According to rev-vdW-DF2//r2SCAN+rVV10, the reaction Hf(NEtMe)4 → Hf(NEtMe)3* + NEtMe* (Hf(NEtMe)4 = tetrakis(ethylmethylamido)hafnium) at a full inhibitor layer of acetylacetone (enol) (bound by Hacac → C5H7O2* + ½ H2; 2.7 per nm²) on bare Cu(111) (1.48 nm² cell) (remark: not checked against measurements; a product has no bond to the surface, and might desorb; includes a rearrangement of the surface; the inhibitors move aside, over an unknown barrier) has a final-state energy with products adsorbed, relative to reactants at infinite separation of -1.55 eV. At the transition-state theory on ωB97M(2)//PBE0-D3(BJ) with Lindemann falloff level, the gas-phase reaction Al(CH3CH(CH2)CH3)I2 → Al(CH3)I2 + CH3CHCH2 (remark: the same calculation in ωB97M-V missed its lab check on main-group rates) shows a log10 of the first-order rate constant in s⁻¹ at 300 °C under 100 Pa of N2 of -1.6. According to B2GP-PLYP-D3(BJ)//ωB97X-D3(BJ), the gas-phase dissociative electron attachment e⁻ + In(allyl)Me2 → In(allyl)Me⁻ + CH3 (remark: not checked against measurements; a structure keeps a stray imaginary mode) has a thermochemical threshold at 0 K of 0.95 eV. At the PBE0-D3(BJ) level, the gas-phase reaction ZnMeF → ZnF + Me shows a r(Zn-C), leaving ligand, reactant geometry of 1.899 angstrom, a sum of Wiberg-Mayer bond orders to the leaving ligand of 0.71, a relaxed stretching force constant of the bond being broken of 249 N/m, a Bader fragment charge of the leaving ligand before dissociation of -0.30 e and a ΔE_elec for dissociation into unrelaxed fragments of 356 kJ/mol. At the r2SCAN+rVV10//rev-vdW-DF2 level, HCOOH* + Cl* → HCOO* + HCl* on Mo(110) predosed to 5.3 Cl per nm² (1.12 nm² cell) (remark: the same calculation in rev-vdW-DF2 missed its lab check on clean surfaces' barriers; the layer rearranges into a higher form than its reference, and a lower one may exist; only an estimate, as no saddle converged) shows a reaction barrier referenced to the separately adsorbed reactants of 0.95 eV. At the scalar-relativistic Hartree-Fock level, an isolated pair of neutral Nb and La atoms (lowest electronic state found, spin-unrestricted) (remark: unlike r2SCAN's) shows a number of unpaired electrons (nα − nβ) at r = 1.2 Å of 0.00, a number of unpaired electrons (nα − nβ) at r = 1.4 Å of 2, a number of unpaired electrons (nα − nβ) at r = 1.5 Å of 2, a number of unpaired electrons (nα − nβ) at r = 1.6 Å of 2, a number of unpaired electrons (nα − nβ) at r = 1.8 Å of 2 and a number of unpaired electrons (nα − nβ) at r = 2 Å of 2. According to r2SCAN on HSE06 geometries, the C-P pair (C_{Si}–P_{Si}) in beta-trisilicon tetranitride (charge 0, spin 1/2, about C1 symmetry, nucleus: Si with 4 N at 1.73 to 1.77 Å, 3.0 Å from the atom with the most spin) (remark: the isotropic part lacks core polarization) has a ²⁹Si isotropic hyperfine coupling constant of -77.1 MHz and an axial component b of the ²⁹Si hyperfine tensor (A∥ = a + 2b) of -4.02 MHz. At the HSE06-D3(BJ)//r2SCAN+rVV10 level, the etch step (*O)2SiF2 + HF(g) + H2O(g) → (*O)SiF3 + *OH + H2O(g) (HF breaking the Si-O back bond, with H2O as the proton's relay) on a-SiO2 with a surface fluorine concentration of 4.1 at./nm² (at the Si that starts bonded to F at 1.56, F at 1.58, O at 1.60 and O at 1.61 Å, whose 1.61 Å bond breaks, 1.45 nm² cell) (remark: not checked against measurements; one patch of a glass that a learned potential made; one site of one small amorphous model; the surface is metastable, as it has a lower form) shows a pre-reaction coadsorption energy of the two molecules (negative values indicate binding) of -0.93 eV, an overall reaction energy (isolated reactants to isolated products) of -0.30 eV, a reaction energy ΔEr (free reactants to adsorbed products, desorption excluded) of -0.88 eV and a desorption energy of the gas-phase product of 0.58 eV. At the r2SCAN+rVV10 level, the band of the umbrella of CH3 bonded to C (one mode per cell) at the reacting site after the step Si-H* + Si(nPr)Cl3 → Si-Si(nPr)Cl2* + HCl on H-passivated Si(100)-2×1 surface made up of H–Si–Si–H dimers (1.2 nm² cell) (remark: the product may have lower forms) shows a ν̃_harm of 1393 cm^-1. According to r2SCAN+rVV10, EtCOOH adsorbed on Si0.5Ge0.5(100)-(2×1), with one H on each dimer atom (coverage 0.82 per nm², reacted: C3H7O2 (with H from the surface, on Si)) (remark: not checked against measurements; one random arrangement of the alloy; other products may be lower) has a reactive adsorption energy E_ads vs. gas-phase adsorbate (more negative = stronger binding) of -1.16 eV. According to HSE06 on r2SCAN+rVV10 geometries, orthorhombic antipolar Hf0.5Zr0.5O2 (space group No. 61, Pbca) containing germanium on 6.25% of its cation sites (clamped to the polar phase's (111) plane at +1% biaxial strain, in its own lowest orientation, one quasi-random Hf15Zr15Ge2O64 cell) (remark: not checked against measurements) has a ΔE_HOMO relative to the polar Pca2_1 film, aligned at the anions of 0.08 eV and a CBO with respect to the polar Pca21 film, aligned at the anions of -0.55 eV. According to r2SCAN+rVV10//rev-vdW-DF2, O–Si bond scission of SiO* to O* + Si* over the Al/Ni termination of NiAl(110) (remark: not checked against measurements) has a reaction energy with each species adsorbed separately of 0.10 eV. At the r2SCAN+rVV10 level, Pt_6 cluster supported on a WSe2 monolayer (lowest form found, unreacted with the surface) (remark: this method missed its lab check) shows an energy gain per atom on clustering of isolated adatoms (positive if clustering is favorable) of 1.32 eV, an energy required to detach a single atom from the cluster onto the bare surface as an isolated adatom of 2.04 eV, a ΔE per atom relative to bulk metal of 2.12 eV, a cluster binding energy per atom with respect to atoms in vacuum (> 0 if bound) of 3.99 eV, a binding energy relative to separate adsorbed clusters of 4 and 2 atoms (positive if bound) of 2.94 eV and a binding energy relative to separate adsorbed clusters of 3 and 3 atoms (positive if bound) of 3.11 eV. At the optB88-vdW//rev-vdW-DF2 level, the reaction Rh(cod)* + O* → Rh(cyclo[CH2CH2CHCHCH2CHCHCH])* + OH* on Rh(111) (cod: 1,5-cyclooctadiene) (remark: the same calculation in rev-vdW-DF2 missed its lab check) shows a reaction barrier referenced to the separately adsorbed reactants of 1.33 eV. According to rev-vdW-DF2, Se adatom on freestanding monolayer 1T-PtSe2 (remark: depends on the cell's size; not checked against measurements) has a ΔEf (q = 0, solid Se reference) of 0.64 eV, a neutral defect formation energy (Pt-rich) of 1.08 eV and a neutral defect formation energy (Se-rich) of 0.64 eV. According to r²SCAN, an O atom (bonded to 1 Ga and 3 Zn; 3.95 Å from the defect) at an O vacancy holding one H (charge -1; as H on metal; the missing O was bonded to 2 Ga and 2 Zn; nearest metals Ga at 1.3 Å, Zn at 1.8 Å, Zn at 2.0 Å, Zn at 3.1 Å and Ga at 3.6 Å) in amorphous In-Ga-Zn oxide (In:Ga:Zn = 1:3:6) (remark: not checked against measurements; a learned potential made the glass; metals trap two of the electrons, and in HSE06 such forms are almost never as stable as charge +1; includes a lasting rearrangement of the glass; without the cell's charged background, about 0.2 eV higher per unit of positive charge; with the core hole its sign may differ) has a ΔEB(O 1s, initial state) with respect to the pristine-film O average of -0.17 eV and an O 1s binding energy shift without final-state effects, relative to the same atom in the absence of the defect of -0.16 eV. According to r2SCAN+rVV10, cation-deficient wurtzite Al0.75Sc0.25N with 2.08% of cation sites vacant to compensate Si on 6.25% of cation sites (stress-free, one quasi-random Al32Sc12Si3N48 cell) has an ECN of Al of 3.9, an average length of bonds to Al of 1.897 angstrom, an ECN of Sc of 4.0, an average length of bonds to Sc of 2.076 angstrom, an ECN of Si of 3.8 and an average length of bonds to Si of 1.772 angstrom. At the r²SCAN level, an O atom (bonded to 2 In and 1 Ga; to 3 In and 1 Ga without the defect; 2.74 Å from the defect) at an O vacancy holding two H (charge +2; as one H on metal and a hydroxyl; the missing O was bonded to 2 In and 2 Ga; nearest metals Ga at 2.0 Å, In at 2.2 Å, Ga at 2.2 Å, In at 2.7 Å and Ga at 3.4 Å) in a-In-Ga-O (cation ratio In:Ga = 3:1) (remark: not checked against measurements; a learned potential made the glass; without the cell's charged background, about 0.2 eV higher per unit of positive charge; with the core hole its sign may differ) shows a ΔEB(O 1s, initial state) with respect to the pristine-film O average of -0.15 eV and an O 1s binding energy shift without final-state effects, relative to the same atom in the absence of the defect of 0.18 eV. At the transition-state theory on rev-vdW-DF2//r2SCAN+rVV10 level, dichlorobis(cyclopentadienyl)hafnium adsorbed on a full inhibitor layer of butanethiol (bound by BuSH + OH* → C4H9S* + H2O; 3.3 per nm²), less one molecule per cell, on non-crystalline HfO2 with 6.7 surface OH groups per square nanometer (1.19 nm² cell, gas at 10 Pa) (remark: not checked against measurements; one patch of a glass that a learned potential made; with estimated vibrations) shows a log10(θ) at adsorption-desorption equilibrium for the intact molecule, 250 °C, reactions ignored of -7.3. According to r2SCAN+rVV10, the reaction Al-O + HCl → Al-Cl + H-O of one molecule with one Al-O bond in amorphous Al2O3 (at one 1.77 Å bond picked as typical, with the attacked Al bonded to 5 O, and the leaving O to 3 Al at angles of 130° and 134° to the bond, in the product) (remark: a learned potential made the glass; other bonds change too; the molecule falls apart with no barrier; the attacked bond doesn't fully break) has an Al···O separation of the attacked centre and the leaving atom of 1.77 angstrom, an Al···Cl separation of the attacked centre and the guest molecule's Cl of 2.30 angstrom, an interatomic distance between the reacting molecule's Cl and the migrating H of 3.40 angstrom and a separation between the departing oxygen and the hydrogen being transferred of 0.98 angstrom. At the rev-vdW-DF2 level, N at the S site of monolayer PdS2 in the pentagonal phase (free-standing) (remark: not checked against measurements) shows a neutral formation energy from N2 gas and α-S of 2.01 eV. At the HSE06 on r2SCAN geometries level, an O atom (bonded to 1 Ga and 3 Zn; to 1 Ga and 2 Zn without the defect; 3.73 Å from the defect) at an O vacancy holding two H (charge 0; as two H on metals; the missing O was bonded to 1 In, 1 Ga and 2 Zn; nearest metals Ga at 1.9 Å, Zn at 2.1 Å, Zn at 3.1 Å, In at 3.3 Å and In at 3.4 Å) in amorphous InGaZnO4 (cooled at 270 K/ps) (remark: such values missed their lab check; a learned potential made the glass; includes a lasting rearrangement of the glass) shows a C_Q(¹⁷O) of -3.94 MHz. According to DFT-LDA, wurtzite AlN doped with 33.3% Y on the cation sites (stress-free, one quasi-random Al32Y16N48 cell, lowest unconstrained path found for polarization reversal in 48 formula units) (remark: not checked against measurements) has a ferroelectric switching barrier of 31.7 meV per formula unit. At the scalar-relativistic r2SCAN level, a single gas-phase pair of neutral O and Rb atoms (lowest electronic state found, relative to the separate atoms) (remark: not checked against measurements) shows an interatomic potential at 0.15 Å of 9845.5 eV, an interatomic potential at 0.2 Å of 5727.6 eV, an interatomic potential at 0.25 Å of 3689.1 eV, an interatomic potential at 0.3 Å of 2441.5 eV, an interatomic potential at 0.35 Å of 1665.1 eV and an interatomic potential at 0.4 Å of 1171.3 eV. According to optB88-vdW//rev-vdW-DF2, the reaction Ir(chd)* + O* → Ir* + cyclo[CH(O)CHCH2CH2CHCH]* on Ir(111) (chd: 1,3-cyclohexadiene) (remark: the same calculation in rev-vdW-DF2 missed its lab check; the saddle is only one stage's, and another may be higher; a much lower path may exist; DFT didn't follow the whole path) has a reaction barrier referenced to the separately adsorbed reactants of 2.18 eV. According to GGA-PBEsol, interfacial H at coincident Mo(110)/Ru(0001) (one solute atom per 1.05 nm², matched at 15:16 surface cells, rotated by 24.7°, Ru strained by 3% and 0.9%) (remark: the same calculation in r2SCAN missed its lab check; an idealized interface, with no sites tried inside the Ru) has a Rice-Wang change in work of separation per solute atom, solute on the Mo fracture surface (negative if embrittling) of -0.80 eV. According to rev-vdW-DF2, CH3I adsorbate on Ni-terminated δ-Ni2Si(100) (lattice axes b < a < c) has a shortest adsorbate-to-substrate I–Ni bond distance of 2.58 angstrom, a r_max(C–H), adsorbate-internal bonds of 1.10 angstrom and a C–I bond distance in the adsorbate of 2.19 angstrom. According to PBEsol + Kubo-Greenwood, randomly placed interstitial C atoms in Ru in P63/mmc (3.1 per 100 lattice sites, atoms at rest, averaged over directions) (remark: not checked against measurements) has a ρ_res of 9.7 uOhm cm and a residual resistivity per unit defect concentration of 3.1 μΩ cm per % of sites. According to LAK, InPd5Se in P4/mmm, #123 (r2SCAN structure) has a ballistic conductance per unit area across the (001) plane of 0.307 ×10¹⁵ S/m², a ballistic conductance per unit area across the (100) plane of 0.311 ×10¹⁵ S/m², a ballistic conductance per unit area across the (110) plane of 0.356 ×10¹⁵ S/m², a ballistic conductance per unit area across the (101) plane of 0.339 ×10¹⁵ S/m² and a ballistic conductance per unit area across the (111) plane of 0.365 ×10¹⁵ S/m². According to r2SCAN ΔSCF on r2SCAN+rVV10 geometries, a surface N atom (bonded to 3 H and Al; donating an H bond to Cl, donating 2 H bonds to N; 0.1 Å below the adsorbate-free surface's top heavy atom) beside reacted HCl (split into Cl (with no bond to the surface) and H (on N)) on AlN(0001) slab with a mixed top termination of 75% Al–NH2 and 25% Al–NH3 (coverage 1.00 per nm²) (remark: its lab check passed, but had no case like this; the slab has an unscreened polarization field; other products may be lower) has a final-state relaxation term in BE(N 1s) − BE(substrate N 1s) of 1.09 eV. At the r²SCAN level, the F-vacancy pair (F_{O}–V_{In}) in c-diindium trioxide (in its lowest form at each charge) (remark: not checked against measurements) shows a min eig(Pij), elastic dipole tensor, q = -2, EF − E_VBM = 0 (positive for expansion) of 3.3 eV, a median eigenvalue of Pij for q = -2 and EF = Ev (positive = lattice expansion) of 5.1 eV and a highest elastic dipole principal value for the defect with charge -2, Fermi level at the top of the valence band (expansion positive) of 10.1 eV. At the r2SCAN on r2SCAN+rVV10 geometries level, the reaction Si-O + HF → Si-F + H-O of one molecule with one Si-O bond in amorphous SiO2 with one OH group to six Si (modelled as Si36O75H6) (at one 1.62 Å bond picked as typical, with the attacked Si bonded to 4 O, and the leaving O to 2 Si at an angle of 142° to the bond) (remark: not checked against measurements; the glass is a bond-switching model) shows a reactant complex energy with respect to the isolated molecule and the empty glass of -0.48 eV.